Q: What does GGA-PBEsol give for $\mathrm{Mg_{Rh}}^{×}$ in hexagonal Mg$_2$RhAl$_3$ in P6$_3$/mmc (36-atom cell)?
A: The electronic DOS in a window of about ±0.4 eV centered on the Fermi energy is 0.358 states/eV per atom.

Task: estimate the BEEF-vdW result for tetragonal Au$_6$Cu in I4/mmm (remark: doubtful: the cells may differ in a second way, such as a distortion that only some of them made, so their differences needn't come from the stated change).
Answer: electronic DOS in a window of about ±0.4 eV centered on the Fermi energy 0.291 states/eV per atom